Relaxed structures from a DFT study of interstitial F at the Ga core of the 30° Shockley partial in GaAs (F-43m)

They can include metastable forms and reference structures, such as a clean host or a free molecule. Learned potentials proposed many of the starting structures, and made any amorphous part.

The defect in the dipole's cell (As288FGa288, charge -1), relaxed in r2SCAN:
577
Lattice="21.4436 -19.6645 0.9696 20.3312 19.6645 -0.8532 0 0 16.0337" pbc="T T T"
As 12.495 9.407 -0.36
Ga 28.722 10.223 -0.282
As 17.192 6.132 -0.185
As 24.15 6.121 -0.15
Ga 19.513 6.94 -0.153
Ga 26.463 6.93 -0.195
As 19.488 9.394 -0.164
As 26.424 9.386 -0.207
Ga 14.831 10.215 -0.234
Ga 21.806 10.206 -0.157
As 14.857 12.674 -0.208
Ga 24.113 13.482 -0.153
Ga 17.26 3.681 -0.117
Ga 24.213 3.668 -0.098
As 21.804 12.663 -0.123
Ga 17.189 13.488 -0.133
As 24.136 15.937 -0.077
Ga 22.025 0.399 0.045
As 17.254 15.943 -0.049
Ga 19.584 16.778 -0.021
As 12.968 -0.457 0.142
Ga 15.214 0.413 0.053
Ga 26.863 -2.855 0.237
Ga 12.986 -2.919 0.289
As 31.65 -3.594 0.389
Ga 10.728 -6.308 0.472
Ga 31.627 -6.07 0.492
As 10.756 -3.897 0.477
As 8.389 -7.006 0.597
Ga 6.099 -2.898 0.722
Ga 34.005 -2.807 0.857
As 6.14 -0.423 0.86
Ga 3.903 0.446 0.966
As 41.229 -0.423 1.096
Ga 38.938 0.411 1.156
As 4.221 2.888 1.204
As 34.165 -0.367 1.27
Ga 6.581 3.69 1.267
As 6.637 6.147 1.369
Ga 34.481 3.736 1.496
As 34.534 6.183 1.534
Ga 8.982 6.932 1.557
Ga 11.329 10.255 1.617
As 11.426 2.81 1.683
As 32.188 2.999 1.682
As 13.689 6.131 1.721
Ga 29.915 6.993 1.676
As 29.885 9.435 1.698
As 9.582 -0.621 1.765
Ga 13.743 3.675 1.798
Ga 27.669 3.663 1.826
As 27.621 6.13 1.803
Ga 16.018 6.945 1.806
As 16.002 9.401 1.785
As 22.96 9.388 1.841
Ga 18.328 10.213 1.839
Ga 25.268 10.211 1.8
As 25.259 12.662 1.831
As 30.051 -0.427 1.941
As 18.432 2.856 1.911
As 25.368 2.856 1.909
Ga 20.748 3.669 1.924
As 20.671 6.122 1.859
Ga 22.984 6.932 1.851
As 18.341 12.669 1.874
Ga 20.661 13.487 1.893
As 23.217 -0.42 2.048
Ga 25.519 0.404 2.01
As 20.71 15.944 1.976
Ga 23.026 16.777 1.958
As 16.277 -0.416 2.114
Ga 11.765 0.396 2.076
Ga 18.575 0.408 2.07
As 18.738 -16.789 2.202
Ga 21.045 -15.956 2.172
As 21.041 -3.686 2.19
Ga 16.407 -2.869 2.217
Ga 23.354 -2.87 2.191
As 21.107 -13.501 2.252
Ga 16.498 -12.673 2.31
Ga 23.425 -12.683 2.261
As 16.5 -10.221 2.337
As 23.449 -10.227 2.289
Ga 18.807 -9.407 2.291
Ga 25.773 -9.412 2.332
As 18.787 -6.954 2.274
As 25.767 -6.957 2.306
Ga 21.099 -6.138 2.257
As 14.115 -3.705 2.308
As 28.053 -3.68 2.284
Ga 30.379 -2.83 2.313
Ga 14.152 -6.161 2.354
Ga 28.093 -6.133 2.377
Ga 9.556 -3.01 2.409
Ga 32.17 0.657 2.368
As 30.45 -10.257 2.484
Ga 11.872 -9.448 2.472
As 11.859 -7.001 2.498
As 32.795 -6.936 2.535
Ga 7.235 -6.202 2.619
As 7.25 -3.755 2.67
Ga 7.495 0.416 2.747
Ga 35.137 -6.152 2.755
As 35.195 -3.697 2.838
Ga 37.549 -2.89 2.935
As 2.834 -0.422 2.975
Ga 0.55 0.422 3.034
As 37.795 -0.438 3.141
Ga 35.511 0.366 3.235
As 7.796 2.83 3.26
As 35.632 2.854 3.445
Ga 10.17 3.589 3.609
As 10.164 6.074 3.594
Ga 33.378 6.987 3.553
As 12.495 9.406 3.649
Ga 31.058 3.837 3.735
As 31.066 6.262 3.661
Ga 12.493 6.932 3.7
Ga 28.748 10.213 3.741
As 28.823 2.804 3.776
As 14.926 2.854 3.845
As 17.188 6.125 3.826
As 24.142 6.119 3.847
Ga 26.433 6.972 3.793
As 19.491 9.393 3.844
As 26.427 9.419 3.789
Ga 14.828 10.221 3.777
As 14.848 12.682 3.806
As 21.923 2.855 3.935
Ga 17.254 3.671 3.895
Ga 24.237 3.66 3.936
Ga 19.512 6.937 3.859
Ga 21.81 10.208 3.851
As 21.817 12.667 3.884
Ga 17.18 13.489 3.881
Ga 24.131 13.489 3.857
As 24.181 15.949 3.929
Ga 22.062 0.405 4.045
Ga 28.905 0.353 3.956
As 17.235 15.944 3.973
Ga 19.562 16.776 3.994
As 19.767 -0.417 4.064
As 26.616 -0.433 4.059
Ga 15.057 0.41 4.087
As 22.185 -16.781 4.172
Ga 17.585 -15.964 4.223
Ga 24.512 -15.95 4.184
As 17.577 -3.689 4.218
As 24.526 -3.697 4.219
Ga 19.878 -2.868 4.185
As 12.732 -0.435 4.198
As 17.639 -13.505 4.3
As 24.584 -13.496 4.269
Ga 19.946 -12.684 4.265
Ga 26.916 -12.682 4.332
As 19.964 -10.227 4.292
Ga 22.278 -9.411 4.29
As 15.327 -6.963 4.342
As 22.263 -6.958 4.271
Ga 17.629 -6.142 4.28
Ga 24.582 -6.147 4.295
Ga 12.939 -2.885 4.301
Ga 26.842 -2.87 4.253
As 13.049 -10.239 4.444
As 26.951 -10.222 4.351
Ga 15.344 -9.412 4.353
As 29.299 -6.933 4.408
As 31.662 -3.585 4.399
Ga 29.285 -9.404 4.46
Ga 10.669 -6.144 4.49
Ga 31.63 -6.064 4.5
As 10.636 -3.662 4.501
As 8.383 -6.997 4.605
Ga 6.17 -2.901 4.723
Ga 34.047 -2.853 4.85
As 6.417 -0.436 4.818
Ga 4.091 0.419 4.937
Ga 32.27 0.627 4.85
As 41.155 -0.423 5.127
Ga 38.866 0.416 5.199
As 4.25 2.875 5.202
As 34.395 -0.447 5.265
Ga 6.597 3.68 5.26
As 6.647 6.141 5.365
Ga 34.532 3.74 5.474
As 34.526 6.189 5.548
As 32.281 2.931 5.626
Ga 8.987 6.933 5.558
Ga 11.329 10.258 5.625
As 11.385 2.787 5.714
As 13.677 6.114 5.734
Ga 29.89 6.87 5.739
As 29.889 9.382 5.714
Ga 13.723 3.651 5.815
Ga 27.827 3.744 5.816
F 29.864 4.571 5.813
As 27.531 6.195 5.802
Ga 16.01 6.936 5.814
As 15.999 9.394 5.79
Ga 18.327 10.207 5.845
Ga 25.271 10.197 5.815
As 25.257 12.65 5.849
As 30.236 -0.347 5.943
As 18.439 2.857 5.916
As 25.444 2.882 5.921
Ga 20.753 3.668 5.927
As 20.679 6.122 5.869
Ga 22.995 6.931 5.859
As 22.961 9.386 5.851
As 18.344 12.664 5.878
Ga 20.664 13.486 5.896
Ga 18.594 0.408 6.041
Ga 25.484 0.434 6.045
As 20.718 15.943 5.973
Ga 23.033 16.783 5.951
As 16.302 -0.421 6.06
As 23.199 -0.419 6.074
As 18.717 -16.786 6.219
Ga 21.031 -15.955 6.187
As 21.039 -3.686 6.205
Ga 16.409 -2.873 6.21
Ga 23.351 -2.868 6.203
As 21.102 -13.499 6.261
Ga 16.491 -12.671 6.32
Ga 23.42 -12.675 6.271
As 16.502 -10.218 6.349
As 23.449 -10.22 6.298
Ga 18.808 -9.406 6.303
Ga 25.775 -9.405 6.343
As 18.786 -6.952 6.288
As 25.774 -6.948 6.314
Ga 14.156 -6.163 6.347
Ga 21.097 -6.139 6.269
As 14.118 -3.709 6.285
As 28.074 -3.66 6.287
Ga 30.399 -2.774 6.313
Ga 11.625 0.385 6.272
Ga 11.851 -9.454 6.443
As 11.863 -7.008 6.437
Ga 28.104 -6.119 6.383
As 30.451 -10.257 6.49
As 32.791 -6.933 6.546
Ga 7.23 -6.215 6.634
Ga 9.523 -3.008 6.626
As 7.225 -3.773 6.716
Ga 35.131 -6.148 6.778
As 35.177 -3.692 6.879
As 2.872 -0.414 6.913
Ga 7.351 0.437 6.947
Ga 37.526 -2.877 6.957
Ga 0.582 0.423 6.99
As 37.708 -0.418 7.199
As 9.516 -0.614 7.256
Ga 35.411 0.447 7.328
As 7.758 2.856 7.288
As 35.608 2.903 7.484
Ga 10.148 3.606 7.631
Ga 31.017 3.791 7.568
As 10.155 6.085 7.605
Ga 33.396 7.02 7.59
Ga 12.489 6.935 7.708
As 12.495 9.408 7.656
Ga 28.735 10.213 7.709
As 17.195 6.132 7.834
As 31.111 6.244 7.754
Ga 26.424 6.957 7.823
As 26.423 9.405 7.817
Ga 14.831 10.215 7.784
As 14.857 12.675 7.811
Ga 28.992 0.42 7.931
As 28.793 2.838 7.892
As 14.948 2.853 7.852
As 21.918 2.853 7.944
Ga 17.262 3.681 7.898
Ga 24.235 3.659 7.894
As 24.132 6.117 7.875
Ga 19.517 6.94 7.866
As 19.49 9.394 7.854
Ga 21.808 10.205 7.86
As 21.806 12.662 7.895
Ga 17.189 13.488 7.884
Ga 24.116 13.479 7.866
As 24.138 15.934 7.941
As 26.689 -0.422 8.028
As 17.253 15.944 7.969
Ga 19.583 16.778 7.996
As 19.725 -0.414 8.081
Ga 15.214 0.414 8.07
Ga 22.028 0.402 8.059
As 22.194 -16.782 8.171
Ga 17.581 -15.959 8.249
Ga 24.521 -15.953 8.181
As 17.562 -3.682 8.229
As 24.536 -3.69 8.225
Ga 19.866 -2.864 8.194
As 12.969 -0.456 8.159
As 17.639 -13.501 8.31
As 24.588 -13.498 8.268
Ga 19.946 -12.682 8.275
Ga 26.921 -12.692 8.333
As 19.967 -10.226 8.302
Ga 22.281 -9.409 8.3
As 22.269 -6.955 8.279
Ga 17.62 -6.134 8.29
Ga 24.588 -6.141 8.301
Ga 12.986 -2.918 8.305
Ga 26.854 -2.861 8.251
As 13.036 -10.199 8.446
As 26.951 -10.229 8.357
Ga 15.341 -9.401 8.361
As 15.316 -6.951 8.353
As 29.295 -6.935 8.417
As 31.642 -3.584 8.408
Ga 29.284 -9.407 8.467
Ga 10.727 -6.308 8.485
Ga 31.624 -6.063 8.51
As 10.757 -3.897 8.494
As 8.391 -7.012 8.612
Ga 6.101 -2.9 8.736
Ga 33.998 -2.802 8.875
As 6.141 -0.425 8.876
Ga 3.903 0.445 8.982
As 41.227 -0.423 9.114
Ga 38.936 0.412 9.173
As 4.221 2.887 9.22
As 34.16 -0.361 9.288
Ga 6.581 3.69 9.284
As 6.637 6.147 9.386
Ga 34.461 3.739 9.519
As 32.159 3.006 9.635
As 34.542 6.185 9.563
Ga 8.982 6.933 9.573
Ga 11.329 10.257 9.633
As 11.427 2.81 9.7
As 13.689 6.131 9.738
Ga 29.912 7.019 9.724
As 29.882 9.455 9.719
As 9.583 -0.621 9.782
Ga 13.743 3.675 9.814
As 27.624 6.132 9.799
Ga 16.018 6.945 9.822
As 16.002 9.401 9.801
Ga 25.27 10.21 9.825
As 18.433 2.857 9.927
As 25.369 2.856 9.929
Ga 20.748 3.669 9.934
Ga 27.669 3.665 9.88
As 20.671 6.122 9.883
Ga 22.984 6.933 9.874
As 22.961 9.389 9.862
Ga 18.328 10.213 9.855
As 18.341 12.669 9.891
As 25.26 12.661 9.856
Ga 20.661 13.487 9.909
As 30.054 -0.417 9.979
Ga 25.522 0.404 10.022
As 20.711 15.944 9.993
Ga 23.026 16.776 9.974
As 16.277 -0.415 10.131
As 23.219 -0.419 10.064
Ga 11.766 0.397 10.092
Ga 18.576 0.409 10.085
As 18.736 -16.789 10.225
Ga 21.044 -15.956 10.192
As 21.042 -3.685 10.207
Ga 16.408 -2.867 10.234
Ga 23.355 -2.869 10.208
As 21.107 -13.501 10.267
Ga 16.505 -12.672 10.335
Ga 23.425 -12.683 10.278
As 23.449 -10.226 10.306
Ga 18.808 -9.406 10.309
Ga 25.773 -9.412 10.349
As 18.789 -6.952 10.291
As 25.767 -6.956 10.323
Ga 21.099 -6.137 10.274
As 14.116 -3.703 10.325
As 28.053 -3.678 10.299
Ga 30.378 -2.821 10.341
As 16.502 -10.219 10.352
Ga 14.154 -6.158 10.37
Ga 28.093 -6.131 10.394
Ga 9.556 -3.01 10.425
Ga 32.171 0.686 10.382
As 30.45 -10.256 10.5
Ga 11.873 -9.441 10.485
As 11.86 -6.996 10.514
As 32.794 -6.933 10.55
Ga 7.235 -6.202 10.63
As 7.251 -3.756 10.687
Ga 35.136 -6.147 10.772
Ga 7.495 0.416 10.763
As 35.191 -3.691 10.856
Ga 37.546 -2.888 10.951
As 2.835 -0.423 10.992
Ga 0.551 0.422 11.051
As 37.79 -0.435 11.159
Ga 35.506 0.37 11.253
As 7.797 2.83 11.276
As 35.615 2.858 11.468
Ga 10.17 3.589 11.625
As 10.163 6.073 11.611
Ga 33.378 6.985 11.579
Ga 31.098 3.839 11.677
As 31.05 6.258 11.715
Ga 12.492 6.932 11.715
As 12.495 9.405 11.665
Ga 28.733 10.231 11.742
As 17.186 6.125 11.844
Ga 26.471 6.941 11.809
As 26.43 9.398 11.815
Ga 14.828 10.221 11.792
As 14.848 12.683 11.821
As 14.925 2.854 11.862
As 28.846 2.864 11.863
Ga 17.252 3.671 11.91
Ga 24.215 3.668 11.926
As 24.159 6.124 11.872
Ga 19.509 6.937 11.878
As 19.489 9.393 11.862
Ga 21.809 10.209 11.868
As 21.817 12.668 11.902
Ga 17.18 13.489 11.897
Ga 24.13 13.491 11.876
As 24.181 15.951 11.948
Ga 28.917 0.384 11.995
As 21.911 2.853 11.953
As 17.235 15.945 11.988
Ga 19.563 16.776 12.01
As 19.766 -0.418 12.081
As 26.63 -0.42 12.072
Ga 15.056 0.41 12.104
Ga 22.062 0.403 12.058
As 22.188 -16.781 12.189
Ga 17.575 -15.965 12.244
Ga 24.514 -15.95 12.201
As 17.576 -3.69 12.235
As 24.532 -3.69 12.236
Ga 19.878 -2.869 12.202
As 12.732 -0.435 12.215
As 17.647 -13.505 12.32
As 24.585 -13.495 12.285
Ga 19.953 -12.683 12.283
Ga 26.916 -12.682 12.349
As 19.966 -10.226 12.31
Ga 22.281 -9.409 12.307
As 22.266 -6.955 12.288
Ga 17.628 -6.143 12.297
Ga 24.586 -6.142 12.311
Ga 12.939 -2.885 12.318
Ga 26.851 -2.862 12.268
As 26.951 -10.221 12.368
Ga 15.346 -9.415 12.368
As 15.326 -6.965 12.358
As 29.299 -6.932 12.425
As 31.663 -3.588 12.417
As 13.047 -10.242 12.456
Ga 29.285 -9.404 12.477
Ga 10.669 -6.142 12.506
Ga 31.631 -6.067 12.517
As 10.636 -3.661 12.518
As 8.38 -6.985 12.626
Ga 6.17 -2.9 12.738
As 6.418 -0.436 12.834
Ga 34.042 -2.843 12.868
Ga 32.258 0.654 12.865
Ga 4.092 0.419 12.953
As 41.155 -0.423 13.143
Ga 38.866 0.415 13.215
As 4.251 2.876 13.218
As 34.381 -0.432 13.284
Ga 6.598 3.68 13.277
As 6.647 6.141 13.382
Ga 34.51 3.748 13.496
As 32.227 2.978 13.643
As 34.536 6.191 13.563
Ga 8.987 6.932 13.575
Ga 11.33 10.255 13.641
As 11.384 2.786 13.731
Ga 29.904 6.999 13.738
As 29.885 9.44 13.734
Ga 13.722 3.65 13.832
Ga 27.676 3.682 13.841
As 13.674 6.113 13.751
As 27.614 6.139 13.818
Ga 16.006 6.935 13.831
As 15.997 9.394 13.806
Ga 25.271 10.193 13.831
As 18.433 2.856 13.933
As 25.374 2.858 13.936
Ga 20.744 3.67 13.944
As 20.681 6.123 13.886
Ga 22.997 6.932 13.876
As 22.959 9.386 13.868
Ga 18.325 10.208 13.862
As 25.255 12.647 13.867
As 18.343 12.664 13.894
Ga 20.663 13.487 13.913
As 30.248 -0.351 13.963
As 20.718 15.944 13.99
Ga 23.032 16.786 13.967
As 16.301 -0.422 14.077
As 23.193 -0.421 14.092
Ga 18.593 0.407 14.058
Ga 25.485 0.405 14.063
As 18.718 -16.786 14.233
Ga 21.032 -15.954 14.202
As 21.04 -3.686 14.222
Ga 16.409 -2.874 14.227
Ga 23.352 -2.871 14.22
As 21.106 -13.499 14.279
Ga 16.502 -12.669 14.336
Ga 23.423 -12.674 14.289
As 23.451 -10.219 14.315
Ga 18.809 -9.406 14.32
As 18.786 -6.953 14.305
As 25.776 -6.946 14.331
Ga 21.097 -6.139 14.286
As 14.117 -3.711 14.303
As 28.077 -3.657 14.305
Ga 30.404 -2.781 14.334
Ga 11.625 0.385 14.289
As 16.502 -10.218 14.366
Ga 25.777 -9.404 14.36
Ga 14.158 -6.165 14.364
Ga 28.106 -6.117 14.401
As 30.452 -10.258 14.507
Ga 11.873 -9.45 14.461
As 11.862 -7.005 14.455
As 32.793 -6.937 14.561
Ga 9.522 -3.008 14.643
Ga 7.225 -6.209 14.654
As 7.223 -3.769 14.734
Ga 35.132 -6.147 14.792
As 35.179 -3.69 14.892
As 2.873 -0.412 14.929
Ga 37.528 -2.877 14.972
Ga 0.583 0.423 15.006
Ga 7.351 0.437 14.964
As 37.71 -0.418 15.214
As 9.516 -0.614 15.273
Ga 35.412 0.443 15.344
As 7.758 2.856 15.305
As 35.605 2.9 15.49
Ga 10.148 3.606 15.648
As 10.154 6.084 15.623
Ga 33.369 6.986 15.588
Ga 31.098 3.715 15.693
As 31.068 6.173 15.698
Ga 12.488 6.935 15.726
As 28.817 2.884 15.842
Ga 29.003 0.44 15.926
As 14.946 2.852 15.869
As 21.907 2.85 15.96
As 19.722 -0.417 16.098
As 26.7 -0.408 16.05
As 22.196 -16.781 16.186
Ga 24.523 -15.953 16.197
As 17.559 -3.687 16.245
As 24.542 -3.683 16.243
Ga 19.864 -2.868 16.211
Ga 17.58 -15.96 16.259
As 17.643 -13.502 16.326
As 24.589 -13.498 16.286
Ga 19.95 -12.682 16.291
As 19.968 -10.225 16.318
Ga 22.283 -9.407 16.317
As 22.271 -6.953 16.296
Ga 17.616 -6.141 16.307
Ga 24.592 -6.137 16.319
Ga 26.922 -12.692 16.351
As 26.952 -10.229 16.374
Ga 15.333 -9.416 16.379
As 15.31 -6.962 16.37
As 29.296 -6.936 16.434
As 13.025 -10.225 16.466
Ga 29.285 -9.408 16.483
